Simulation summary

Ca2SnGeF8 (space group P4mm) | r²SCAN+SOC (remark: doubtful) | hole conductivity effective mass (directional harmonic mean): 2.566 m₀
tetragonal ordered PbHf0.5Ti0.5O3 (space group P4mm), -1.5% biaxial strain in the (100) plane | PBEsol+U | hole conductivity effective mass (directional harmonic mean): 0.509 m₀ | elastic strain energy: 4.440 meV/atom | ⟨σ_∥⟩ (tension positive): -3.664 GPa
monoclinic Bi2Sc4SeTe8 (space group Cm) | r²SCAN+D3(BJ) | hole conductivity effective mass (directional harmonic mean): 0.460 m₀
Cs2NaInF6 (space group Fm-3m) | PBE (remark: doubtful) | hole conductivity effective mass (directional harmonic mean): 5.456 m₀
orthorhombic ScTaO4 (space group Cmc21) | PBE (remark: doubtful) | hole conductivity effective mass (directional harmonic mean): 1.487 m₀
monoclinic ordered Ga0.25Al0.75As (space group Cm), +3% shear strain between [001] and [010] | revPBE+D3(BJ) | hole conductivity effective mass (directional harmonic mean): 0.240 m₀
monoclinic ordered Cd0.25Mg0.5Zn0.25S0.75Se0.25 (space group Cm), +1.2% biaxial strain in the (001) plane | GLLB-SC | hole conductivity effective mass (directional harmonic mean): 0.617 m₀
monoclinic K2WO4 (space group C2/m), at 3 GPa | PBE | hole conductivity effective mass (directional harmonic mean): 2.873 m₀
monoclinic ZrO2 (space group P21/c) | PW91+U (remark: doubtful) | hole conductivity effective mass (directional harmonic mean): 2.507 m₀
rhombohedral CaZnC2O6 (space group R-3) | LDA | hole conductivity effective mass (directional harmonic mean): 2.177 m₀
monoclinic ordered Cs0.5Rb0.5GeBr3 (space group Pm) | LDA (remark: doubtful) | hole conductivity effective mass (directional harmonic mean): 1.098 m₀
cubic ZrCoBi (space group F-43m), +3% biaxial strain in the (110) plane | r2SCAN | hole conductivity effective mass (directional harmonic mean): 0.358 m₀ | elastic strain energy: 23.48 meV/atom | ⟨σ_∥⟩ (tension positive): 6.087 GPa